crystal  case  method  remark  result
In(CH3)3 on bare Cu(111)  intact molecule, surface coverage 1.14 nm^-2  rev-vdW-DF2  the same calculation in r2SCAN+rVV10 missed its lab check; at best metastable, as a reacted form is lower in r2SCAN+rVV10  adsorption energy, defined as E(adsorbate/surface) − E(surface) − E(free adsorbate) -0.83 eV
N occupying the oxygen site in amorphous 2:3:1 In-Ga-Zn oxide  O site, d(Ga–O) = 1.85, 2.02 Å and d(In–O) = 2.09 Å in the defect-free cell  HISS  a learned potential made the glass; not checked against measurements, and a related check on crystals missed; a single hole may be bound too weakly; one site in one model; includes a lasting rearrangement of the glass  E_c − ε(0/-1) 0.99 eV; ε(0/-1) − E_v 2.64 eV
CF2 adsorbed on the bare (110) facet of Mo  intact molecule, surface coverage 0.89 nm^-2  rev-vdW-DF2  the same calculation in r2SCAN+rVV10 missed its lab check; at best metastable, as a reacted form is lower in r2SCAN+rVV10  adsorption energy, defined as E(adsorbate/surface) − E(surface) − E(free adsorbate) -2.48 eV
ZnO (P63mc) with H on 6.25% of the O sites (2.6×10²¹ cm⁻³)  periodic array of neutral dopants, at the undoped r2SCAN lattice, site symmetry 3m, no spin-orbit coupling  LAK on r2SCAN geometries  the same calculation in HSE06 missed its lab check; another form is close in energy, and other methods may prefer it  calculated doping-induced change in the separation of the host-like conduction and valence band edges 0.415 eV